Relaxed structures from a DFT study of Mn substituting for Mo at the coincidence interface of tetragonal MoSi2(110) with O-terminated α-quartz SiO2(0001)

They can include metastable forms and reference structures, such as a clean host or a free molecule. Learned potentials proposed many of the starting structures, and made any amorphous part.

A periodic cell (MnMo46O84Si129, net moment 0.1 μB), relaxed in r2SCAN with the first 48 atoms held:
260
Lattice="13.5521 0 0 6.7438 11.755 0 -0.2335 0.089 22.9267" pbc="T T T"
Si 16.516 5.208 0.252
Si 14.206 8.975 0.281
Si 16.353 10.419 0.336
Si 7.395 2.476 0.444
Si 11.933 5.32 0.374
Si 7.378 5.059 0.493
Si 9.69 6.48 0.521
Si 7.354 10.395 0.459
Si 11.919 10.469 0.474
Mo 9.691 11.632 0.635
Si 2.939 2.711 0.666
Mo 9.672 3.852 0.741
Mo 14.16 3.919 0.703
Mo 7.372 7.801 0.739
Mo 16.52 7.82 0.676
Mo 18.681 11.581 0.721
Si 5.207 1.284 0.845
Mo 5.17 3.839 0.82
Si 14.221 6.475 0.783
Mo 11.906 7.844 0.814
Mo 14.148 11.671 0.774
Si 9.551 1.259 0.918
Si 5.196 6.381 0.853
Si 9.777 9.135 0.862
Si 18.684 9.075 0.961
Si 13.561 1.619 1.105
Si 11.735 5.017 20.385
Si 16.52 6.663 20.63
Si 7.005 3.799 20.745
Si 12.997 10.16 20.708
Si 10.858 0.272 20.845
Si 2.146 1.629 20.866
O 11.549 3.495 20.899
Si 7.978 8.313 20.953
O 2.802 5.294 21.49
O 13.618 8.91 21.526
O 2.365 0.235 21.636
O 16.378 7.924 21.607
O 7.434 2.557 21.688
O 6.739 5.064 21.739
O 11.591 6.006 21.662
O 17.234 10.795 21.851
O 12.468 11.173 21.883
O 11.331 1.356 22
O 8.478 7.139 22.009
O 7.2 9.367 21.969
O 1.94 2.75 22.056
Si 11.523 3.014 22.494
Si 4.032 0.561 2.943
Mo 1.802 1.883 2.884
Si 8.578 3.203 2.911
Si 13.051 3.307 2.924
Si 6.305 4.481 2.928
Si 10.808 4.501 2.855
Si 15.312 4.529 2.896
Mo 8.558 5.827 2.94
Si 10.823 7.13 2.94
Si 15.357 7.147 2.921
Si 8.516 8.409 2.935
Si 13.063 8.453 2.914
Si 8.554 11.034 2.889
Si 13.073 11.02 2.903
Si 17.55 11.032 2.884
Si 8.535 0.551 3.007
Mo 6.291 1.891 3.012
Mo 10.835 1.871 2.985
Si 4.051 3.229 2.965
Mo 4.039 5.83 3.013
Mo 13.076 5.841 2.962
Si 6.314 7.115 2.977
Si 17.537 8.419 3.019
Mo 6.299 9.723 3.013
Mo 10.789 9.743 3.02
Mo 15.329 9.727 3.009
Si 13.073 0.468 3.062
Si 5.192 1.244 5.189
Si 0.676 1.256 5.205
Si 9.721 1.253 5.202
Si 2.896 2.543 5.189
Si 7.439 2.549 5.226
Si 11.946 2.555 5.21
Mo 14.206 3.843 5.194
Mo 5.168 3.857 5.231
Mo 9.697 3.855 5.212
Si 2.902 5.168 5.228
Si 7.447 5.162 5.193
Si 11.946 5.166 5.207
Si 9.666 6.448 5.178
Si 5.15 6.46 5.213
Si 14.182 6.465 5.182
Mo 7.423 7.765 5.239
Mo 11.939 7.768 5.223
Si 5.167 9.08 5.234
Si 9.682 9.081 5.202
Si 14.206 9.092 5.195
Si 7.411 10.364 5.24
Si 11.933 10.381 5.227
Si 16.434 10.373 5.21
Mo 9.653 11.709 5.208
Mo 14.185 11.694 5.239
Mo 18.705 11.686 5.23
Mo 16.452 7.769 5.253
Si 4.037 0.574 7.429
Si 13.059 0.594 7.437
Si 10.811 7.109 7.447
Si 8.58 0.612 7.471
Mo 1.765 1.893 7.462
Mo 6.31 1.893 7.47
Mo 10.83 1.914 7.466
Si 4.053 3.211 7.466
Si 8.59 3.206 7.509
Si 13.063 3.193 7.528
Si 6.296 4.501 7.484
Si 10.819 4.479 7.53
Si 15.323 4.493 7.523
Mo 4.02 5.819 7.478
Mo 8.559 5.787 7.486
Mo 13.082 5.801 7.482
Si 6.297 7.117 7.496
Si 15.327 7.137 7.452
Si 8.551 8.404 7.486
Si 13.065 8.43 7.481
Si 17.616 8.449 7.55
Mo 6.279 9.712 7.487
Mo 10.798 9.726 7.461
Mo 15.328 9.757 7.498
Si 8.522 11.016 7.478
Si 17.591 11.042 7.487
Si 13.06 11.05 7.508
Mn 18.72 11.668 9.514
Si 14.094 1.193 9.645
Si 5.126 1.264 9.647
Mo 5.147 3.859 9.616
Mo 9.573 11.664 9.643
Si 9.896 1.249 9.729
Si 2.921 2.446 9.656
Si 7.371 2.574 9.734
Si 7.464 5.109 9.735
Si 12.034 5.08 9.747
Si 9.715 6.431 9.69
Si 5.142 6.49 9.721
Si 14.194 6.459 9.701
Mo 7.461 7.726 9.718
Mo 11.961 7.748 9.66
Mo 16.437 7.843 9.699
Si 9.732 9.036 9.736
Si 7.342 10.357 9.74
Si 16.442 10.515 9.746
Mo 14.152 11.747 9.702
Mo 9.738 3.847 9.812
Mo 14.282 3.783 9.782
Si 2.961 5.252 9.777
Si 14.194 9.15 9.771
Si 11.851 10.375 9.754
Mo 18.687 9.188 10.212
Mo 12.049 2.438 10.728
Si 15.645 3.965 11.838
Si 6.77 0.565 11.925
O 9.937 3.736 11.93
Si 7.609 6.763 11.924
Si 16.64 8.74 11.927
Si 8.937 11.334 11.905
Si 12.294 7.578 11.982
O 3.525 3.241 12.326
O 5.423 1.305 12.517
O 12.514 1.917 12.527
O 18.25 8.857 12.518
O 7.597 11.742 12.742
O 8.712 5.929 12.779
O 13.599 6.982 12.754
O 9.63 10.184 12.802
O 6.278 6.702 12.906
O 15.767 9.661 12.928
O 15.306 4.934 13.109
Si 9.376 4.49 13.231
O 11.335 8.101 13.185
O 7.651 0.239 13.253
Si 4.499 2.384 13.322
Si 13.392 0.991 13.531
Si 5.523 7.939 13.625
Si 14.343 6.025 13.828
Si 10.464 9.294 13.84
O 8.2 3.651 14.029
Si 15.231 10.794 13.955
O 5.528 3.365 14.087
O 3.496 1.578 14.308
O 10.58 4.837 14.273
O 6.674 8.85 14.309
O 12.376 0.126 14.451
O 14.383 1.865 14.491
O 11.514 10.295 14.549
O 4.406 7.371 14.63
O 13.204 5.264 14.666
O 15.309 6.958 14.733
O 16.494 11.446 14.681
O 9.368 8.593 14.784
O 14.191 10.07 14.948
Si 6.883 3.541 14.977
Si 2.234 1.823 15.31
Si 11.745 5.107 15.354
Si 7.878 8.703 15.399
Si 17.869 11.746 15.464
Si 16.68 7.09 15.588
Si 12.728 10.235 15.622
O 6.688 4.899 15.831
O 6.986 2.273 15.991
O 2.416 3.259 16.004
O 11.42 6.473 16.17
O 7.629 7.349 16.203
O 10.9 1.373 16.258
O 7.844 10 16.335
O 2.275 0.62 16.388
O 11.878 3.848 16.358
O 3.384 5.708 16.374
O 12.674 11.613 16.444
O 12.492 8.929 16.511
O 18.135 10.505 16.473
O 16.543 8.355 16.584
Si 7.259 5.957 16.905
Si 6.558 1.186 17.116
Si 2.708 4.419 17.086
Si 11.316 2.601 17.214
Si 11.956 7.584 17.216
Si 8.481 11.136 17.278
Si 17.345 9.474 17.449
O 8.618 5.354 17.535
O 14.841 4.858 17.722
O 7.916 0.752 17.897
O 9.998 3.11 18.006
O 6.104 6.29 17.984
O 13.239 7 17.994
O 5.399 1.769 18.086
O 12.48 2.066 18.207
O 3.751 3.861 18.176
O 10.719 8.048 18.162
O 9.701 10.524 18.159
O 7.259 11.646 18.188
O 4.908 8.71 18.348
O 16.249 10.33 18.289
Si 9.351 4.449 18.65
Si 14.177 5.927 18.747
Si 4.541 2.758 19.05
Si 5.559 7.387 19.048
Si 15.337 11.497 18.964
Si 13.246 0.943 19.082
Si 10.349 9.34 19.071
O 10.563 5.314 19.3
O 15.382 6.705 19.471
O 8.221 4.056 19.723
O 13.213 5.123 19.754
O 11.718 9.816 19.775
O 14.137 10.839 19.802
O 9.574 0.615 19.934
O 3.433 1.953 19.922
O 4.434 6.67 19.932
O 6.864 7.815 19.915
O 18.896 11.815 19.907
O 0.761 1.684 20.034
O 5.609 3.508 19.991
O 9.245 8.916 20.181

A periodic cell (MnMo46O84Si129), relaxed in r2SCAN with the first 48 atoms held:
260
Lattice="13.5521 0 0 6.7438 11.755 0 -0.2335 0.089 22.9267" pbc="T T T"
Si 16.516 5.208 0.252
Si 14.206 8.975 0.281
Si 16.353 10.419 0.336
Si 7.395 2.476 0.444
Si 11.933 5.32 0.374
Si 7.378 5.059 0.493
Si 9.69 6.48 0.521
Si 7.354 10.395 0.459
Si 11.919 10.469 0.474
Mo 9.691 11.632 0.635
Si 2.939 2.711 0.666
Mo 9.672 3.852 0.741
Mo 14.16 3.919 0.703
Mo 7.372 7.801 0.739
Mo 16.52 7.82 0.676
Mo 18.681 11.581 0.721
Si 5.207 1.284 0.845
Mo 5.17 3.839 0.82
Si 14.221 6.475 0.783
Mo 11.906 7.844 0.814
Mo 14.148 11.671 0.774
Si 9.551 1.259 0.918
Si 5.196 6.381 0.853
Si 9.777 9.135 0.862
Si 18.684 9.075 0.961
Si 13.561 1.619 1.105
Si 11.735 5.017 20.385
Si 16.52 6.663 20.63
Si 7.005 3.799 20.745
Si 12.997 10.16 20.708
Si 10.858 0.272 20.845
Si 2.146 1.629 20.866
O 11.549 3.495 20.899
Si 7.978 8.313 20.953
O 2.802 5.294 21.49
O 13.618 8.91 21.526
O 2.365 0.235 21.636
O 16.378 7.924 21.607
O 7.434 2.557 21.688
O 6.739 5.064 21.739
O 11.591 6.006 21.662
O 17.234 10.795 21.851
O 12.468 11.173 21.883
O 11.331 1.356 22
O 8.478 7.139 22.009
O 7.2 9.367 21.969
O 1.94 2.75 22.056
Si 11.523 3.014 22.494
Si 4.025 0.562 2.944
Mo 1.796 1.884 2.886
Si 8.57 3.204 2.912
Si 13.045 3.307 2.927
Si 6.298 4.481 2.931
Si 10.801 4.501 2.858
Si 15.306 4.53 2.898
Mo 8.55 5.827 2.943
Si 10.816 7.13 2.94
Si 15.352 7.147 2.924
Si 8.509 8.409 2.934
Si 13.057 8.453 2.915
Si 8.546 11.035 2.891
Si 13.067 11.021 2.902
Si 17.544 11.033 2.886
Si 8.529 0.552 3.008
Mo 6.283 1.892 3.016
Mo 10.828 1.87 2.991
Si 4.045 3.23 2.966
Mo 4.033 5.83 3.016
Mo 13.07 5.841 2.963
Si 6.306 7.115 2.979
Si 17.532 8.421 3.022
Mo 6.292 9.725 3.02
Mo 10.782 9.744 3.019
Mo 15.322 9.728 3.012
Si 13.064 0.471 3.065
Si 5.176 1.244 5.196
Si 0.663 1.256 5.203
Si 9.707 1.256 5.209
Si 2.885 2.546 5.186
Si 7.423 2.55 5.232
Si 11.931 2.557 5.217
Mo 14.195 3.844 5.2
Mo 5.157 3.858 5.237
Mo 9.682 3.857 5.214
Si 7.434 5.162 5.199
Si 11.934 5.167 5.208
Si 16.444 5.17 5.235
Si 9.654 6.448 5.181
Si 5.139 6.461 5.22
Si 14.171 6.465 5.185
Mo 7.412 7.766 5.242
Mo 11.925 7.769 5.225
Si 5.159 9.082 5.242
Si 9.668 9.082 5.195
Si 14.195 9.091 5.197
Si 11.92 10.382 5.218
Si 16.423 10.374 5.215
Mo 9.64 11.709 5.211
Mo 14.171 11.696 5.239
Mo 18.695 11.686 5.243
Mo 16.444 7.768 5.258
Si 7.403 10.365 5.251
Si 4 0.567 7.446
Si 10.796 7.112 7.448
Si 8.554 0.607 7.475
Si 13.04 0.603 7.454
Mo 1.76 1.89 7.453
Mo 6.278 1.884 7.483
Mo 10.8 1.922 7.465
Si 4.032 3.21 7.467
Si 8.564 3.207 7.514
Si 13.048 3.197 7.529
Si 6.278 4.496 7.499
Si 10.803 4.484 7.532
Si 15.308 4.492 7.536
Mo 4.01 5.819 7.492
Mo 8.541 5.791 7.494
Mo 13.066 5.805 7.486
Si 6.283 7.121 7.508
Si 15.313 7.139 7.457
Si 8.537 8.402 7.481
Si 13.047 8.433 7.481
Mo 6.28 9.713 7.512
Mo 10.772 9.734 7.451
Mo 15.301 9.75 7.492
Si 8.518 11.032 7.501
Si 13.038 11.045 7.487
Si 17.569 11.049 7.507
Si 17.602 8.461 7.555
Mn 9.555 11.674 9.549
Si 0.589 1.223 9.623
Si 5.076 1.227 9.644
Si 2.895 2.362 9.644
Mo 5.119 3.829 9.628
Mo 18.702 11.685 9.649
Si 9.78 1.28 9.729
Si 7.447 5.096 9.744
Si 9.719 6.44 9.699
Si 5.14 6.46 9.738
Si 14.17 6.461 9.704
Mo 7.463 7.739 9.739
Mo 11.934 7.787 9.664
Mo 16.437 7.839 9.709
Si 9.705 9.077 9.7
Si 7.392 10.356 9.744
Si 11.781 10.405 9.704
Mo 14.091 11.726 9.701
Si 7.354 2.557 9.754
Mo 14.278 3.771 9.789
Mo 9.727 3.854 9.784
Si 12.034 5.083 9.753
Si 2.941 5.235 9.787
Si 14.174 9.151 9.789
Si 16.394 10.482 9.752
Mo 5.119 9.138 10.214
Mo 11.958 2.506 10.791
Si 9.024 11.433 11.69
Si 15.68 3.97 11.834
Si 6.768 0.546 11.935
O 10.082 3.676 11.938
Si 7.67 6.733 11.924
Si 16.654 8.744 11.934
Si 12.315 7.612 11.979
O 3.538 3.213 12.341
O 5.418 1.273 12.534
O 18.258 8.797 12.529
O 0.989 0.135 12.597
O 12.529 1.981 12.579
O 9.834 10.401 12.641
O 8.793 5.873 12.731
O 13.599 6.988 12.76
O 6.374 6.701 12.95
O 15.78 9.66 12.941
O 15.342 4.955 13.094
O 7.704 0.269 13.235
Si 9.471 4.451 13.215
O 11.378 8.218 13.156
Si 4.543 2.393 13.339
Si 13.475 1.028 13.481
Si 5.556 7.917 13.639
Si 10.52 9.454 13.748
Si 14.38 6.043 13.82
Si 15.289 10.832 13.949
O 5.608 3.387 14.032
O 8.281 3.634 14.021
O 10.653 4.833 14.267
O 6.649 8.888 14.331
O 12.498 0.102 14.406
O 3.578 1.618 14.378
O 0.904 1.881 14.468
O 11.578 10.388 14.528
O 4.46 7.318 14.646
O 9.34 8.8 14.617
O 16.591 11.483 14.607
O 13.267 5.278 14.689
O 15.351 6.991 14.707
Si 6.946 3.555 14.953
O 14.256 10.154 14.984
Si 2.277 1.834 15.331
Si 11.8 5.13 15.36
Si 7.907 8.747 15.356
Si 17.964 11.771 15.405
Si 16.71 7.101 15.587
Si 12.771 10.286 15.621
O 6.741 4.917 15.799
O 7.009 2.292 15.978
O 2.422 3.26 16.051
O 11.449 6.511 16.139
O 7.785 7.329 16.085
O 10.999 1.417 16.177
O 2.284 0.606 16.38
O 11.922 3.897 16.394
O 3.371 5.726 16.394
O 7.859 9.967 16.388
O 12.518 8.958 16.473
O 18.171 10.547 16.452
O 12.687 11.64 16.478
O 16.588 8.39 16.554
Si 7.307 6.002 16.854
Si 6.562 1.229 17.121
Si 2.695 4.441 17.11
Si 11.341 2.623 17.194
Si 11.972 7.623 17.192
Si 8.483 11.141 17.291
Si 17.364 9.524 17.426
O 8.621 5.375 17.549
O 14.818 4.885 17.717
O 7.907 0.807 17.929
O 6.129 6.411 17.888
O 9.996 3.114 17.959
O 13.235 7.038 18.001
O 5.387 1.83 18.059
O 10.721 8.086 18.121
O 12.467 2.078 18.222
O 3.727 3.909 18.223
O 16.246 10.379 18.241
O 9.701 10.558 18.192
O 7.251 11.666 18.177
O 4.904 8.772 18.364
Si 9.35 4.441 18.64
Si 14.165 5.952 18.748
Si 5.555 7.427 19.023
Si 15.331 11.518 18.96
Si 13.24 0.952 19.085
Si 4.529 2.784 19.057
Si 10.348 9.351 19.069
O 10.559 5.301 19.301
O 15.372 6.715 19.481
O 8.216 4.036 19.709
O 13.207 5.137 19.75
O 11.718 9.81 19.781
O 14.138 10.833 19.792
O 9.571 0.618 19.942
O 3.432 1.952 19.919
O 4.425 6.682 19.887
O 6.854 7.816 19.921
O 18.895 11.815 19.906
O 0.759 1.685 20.039
O 5.601 3.516 20.005
O 9.246 8.901 20.172

A periodic cell (MnMo46O84Si129, net moment 2.4 μB), relaxed in r2SCAN with the first 48 atoms held:
260
Lattice="13.5521 0 0 6.7438 11.755 0 -0.2335 0.089 22.9267" pbc="T T T"
Si 16.516 5.208 0.252
Si 14.206 8.975 0.281
Si 16.353 10.419 0.336
Si 7.395 2.476 0.444
Si 11.933 5.32 0.374
Si 7.378 5.059 0.493
Si 9.69 6.48 0.521
Si 7.354 10.395 0.459
Si 11.919 10.469 0.474
Mo 9.691 11.632 0.635
Si 2.939 2.711 0.666
Mo 9.672 3.852 0.741
Mo 14.16 3.919 0.703
Mo 7.372 7.801 0.739
Mo 16.52 7.82 0.676
Mo 18.681 11.581 0.721
Si 5.207 1.284 0.845
Mo 5.17 3.839 0.82
Si 14.221 6.475 0.783
Mo 11.906 7.844 0.814
Mo 14.148 11.671 0.774
Si 9.551 1.259 0.918
Si 5.196 6.381 0.853
Si 9.777 9.135 0.862
Si 18.684 9.075 0.961
Si 13.561 1.619 1.105
Si 11.735 5.017 20.385
Si 16.52 6.663 20.63
Si 7.005 3.799 20.745
Si 12.997 10.16 20.708
Si 10.858 0.272 20.845
Si 2.146 1.629 20.866
O 11.549 3.495 20.899
Si 7.978 8.313 20.953
O 2.802 5.294 21.49
O 13.618 8.91 21.526
O 2.365 0.235 21.636
O 16.378 7.924 21.607
O 7.434 2.557 21.688
O 6.739 5.064 21.739
O 11.591 6.006 21.662
O 17.234 10.795 21.851
O 12.468 11.173 21.883
O 11.331 1.356 22
O 8.478 7.139 22.009
O 7.2 9.367 21.969
O 1.94 2.75 22.056
Si 11.523 3.014 22.494
Si 4.031 0.564 2.941
Mo 1.801 1.886 2.881
Si 8.576 3.206 2.909
Si 13.05 3.309 2.927
Si 6.305 4.484 2.927
Si 10.808 4.504 2.856
Si 15.313 4.531 2.895
Mo 8.557 5.829 2.936
Si 10.822 7.132 2.94
Si 15.356 7.149 2.922
Si 8.516 8.414 2.935
Si 13.063 8.456 2.914
Si 8.552 11.037 2.89
Si 13.072 11.021 2.903
Si 17.551 11.034 2.892
Si 8.536 0.553 3.006
Mo 6.292 1.893 3.007
Mo 10.837 1.874 2.983
Si 4.049 3.231 2.963
Mo 4.037 5.833 3.009
Mo 13.075 5.843 2.959
Si 6.312 7.117 2.977
Si 17.536 8.422 3.021
Mo 6.298 9.73 3.014
Mo 10.788 9.747 3.016
Mo 15.329 9.73 3.005
Si 13.074 0.473 3.067
Si 5.19 1.249 5.186
Si 0.671 1.26 5.213
Si 9.718 1.259 5.203
Si 2.896 2.55 5.187
Si 7.438 2.555 5.22
Si 11.944 2.559 5.216
Mo 14.206 3.849 5.189
Mo 5.17 3.86 5.22
Mo 9.696 3.858 5.202
Si 2.903 5.173 5.225
Si 7.444 5.168 5.193
Si 11.945 5.17 5.21
Si 5.151 6.466 5.213
Si 9.665 6.455 5.178
Si 14.182 6.47 5.182
Mo 7.422 7.767 5.229
Mo 11.937 7.772 5.213
Si 5.164 9.083 5.236
Si 9.68 9.085 5.2
Si 14.205 9.095 5.192
Si 7.412 10.368 5.249
Si 11.931 10.385 5.223
Si 16.436 10.38 5.217
Mo 9.651 11.714 5.2
Mo 14.182 11.7 5.228
Mo 18.7 11.697 5.238
Mo 16.451 7.775 5.251
Si 4.036 0.579 7.418
Si 10.813 7.113 7.445
Si 8.574 0.61 7.457
Si 13.056 0.6 7.488
Mo 1.777 1.908 7.451
Mo 6.309 1.9 7.462
Mo 10.816 1.926 7.461
Si 4.053 3.22 7.456
Si 8.583 3.214 7.5
Si 13.069 3.206 7.524
Si 6.295 4.51 7.477
Si 10.821 4.49 7.532
Si 15.326 4.506 7.518
Mo 4.03 5.816 7.464
Mo 8.559 5.794 7.47
Mo 13.08 5.806 7.47
Si 6.293 7.136 7.512
Si 15.326 7.141 7.467
Si 8.55 8.408 7.485
Si 13.064 8.432 7.473
Mo 6.296 9.723 7.455
Mo 10.799 9.73 7.45
Mo 15.311 9.765 7.486
Si 8.519 11.028 7.48
Si 17.6 11.043 7.525
Si 13.053 11.051 7.498
Si 17.587 8.444 7.557
Si 5.122 1.26 9.633
Si 2.933 2.457 9.644
Mo 5.147 3.86 9.614
Mo 9.59 11.668 9.636
Si 9.767 1.292 9.72
Si 14.163 1.286 9.672
Si 7.377 2.571 9.731
Si 7.458 5.115 9.719
Si 2.955 5.247 9.74
Si 9.72 6.44 9.685
Si 5.13 6.479 9.732
Si 14.2 6.484 9.714
Mo 7.488 7.705 9.721
Mo 11.96 7.755 9.656
Mo 16.411 7.82 9.703
Si 9.729 9.044 9.729
Si 7.352 10.325 9.739
Si 16.416 10.47 9.727
Mo 14.127 11.743 9.694
Mo 18.71 11.789 9.681
Mo 14.311 3.831 9.788
Mo 9.728 3.862 9.779
Si 12.054 5.075 9.756
Si 14.183 9.144 9.753
Si 11.845 10.371 9.75
Mn 5.184 9.108 10.114
Mo 11.94 2.488 10.783
Si 6.744 0.558 11.918
O 10.011 3.689 11.931
Si 15.597 3.951 11.874
Si 7.622 6.761 11.937
Si 16.64 8.721 11.932
Si 8.915 11.364 11.894
Si 12.288 7.592 11.984
O 3.505 3.257 12.326
O 5.396 1.31 12.493
O 12.487 1.996 12.596
O 18.153 8.824 12.64
O 0.835 0.052 12.718
O 8.715 5.871 12.751
O 13.582 6.994 12.776
O 9.608 10.236 12.819
O 6.295 6.722 12.919
O 15.699 9.66 12.868
O 15.293 4.939 13.132
O 7.627 0.243 13.245
Si 9.408 4.451 13.217
O 11.317 8.138 13.164
Si 4.493 2.395 13.314
Si 13.377 1.037 13.544
Si 5.509 7.93 13.668
Si 14.344 6.047 13.846
Si 10.453 9.329 13.834
Si 15.218 10.789 13.926
O 8.228 3.617 14.023
O 5.547 3.365 14.057
O 3.5 1.595 14.31
O 10.601 4.833 14.259
O 6.662 8.866 14.322
O 12.385 0.139 14.463
O 14.386 1.886 14.507
O 11.516 10.315 14.547
O 16.505 11.426 14.628
O 13.22 5.293 14.709
O 15.344 6.98 14.716
O 4.476 7.296 14.725
O 9.363 8.62 14.777
O 14.193 10.079 14.947
Si 6.9 3.513 14.961
Si 2.237 1.81 15.319
Si 11.748 5.097 15.361
Si 7.872 8.692 15.399
Si 17.859 11.738 15.447
Si 16.694 7.074 15.614
Si 12.728 10.226 15.62
O 6.702 4.852 15.841
O 6.978 2.229 15.957
O 2.421 3.223 16.053
O 7.643 7.304 16.147
O 11.395 6.447 16.192
O 10.867 1.355 16.258
O 11.875 3.82 16.341
O 2.274 0.571 16.354
O 3.346 5.689 16.403
O 7.833 9.947 16.391
O 12.488 8.897 16.474
O 18.12 10.497 16.458
O 12.671 11.58 16.482
O 16.539 8.345 16.6
Si 7.259 5.941 16.892
Si 6.553 1.173 17.113
Si 2.689 4.4 17.118
Si 11.302 2.585 17.205
Si 11.948 7.572 17.213
Si 8.477 11.117 17.284
Si 17.341 9.473 17.45
O 8.616 5.357 17.544
O 14.817 4.834 17.743
O 7.913 0.761 17.904
O 9.993 3.109 18.001
O 6.103 6.305 17.963
O 13.233 6.995 17.995
O 5.395 1.782 18.072
O 12.466 2.055 18.201
O 3.739 3.869 18.213
O 10.718 8.054 18.159
O 9.704 10.533 18.173
O 7.262 11.654 18.185
O 16.248 10.335 18.289
O 4.91 8.721 18.352
Si 9.351 4.448 18.651
Si 14.172 5.926 18.754
Si 5.559 7.391 19.041
Si 15.336 11.501 18.965
Si 13.244 0.944 19.081
Si 4.541 2.754 19.055
Si 10.35 9.341 19.074
O 10.566 5.311 19.297
O 15.383 6.704 19.469
O 8.225 4.055 19.728
O 13.216 5.128 19.771
O 11.72 9.813 19.777
O 14.137 10.841 19.804
O 9.575 0.618 19.935
O 3.441 1.939 19.928
O 4.434 6.673 19.927
O 6.865 7.811 19.913
O 18.899 11.813 19.911
O 0.761 1.688 20.032
O 5.612 3.502 19.994
O 9.247 8.914 20.185
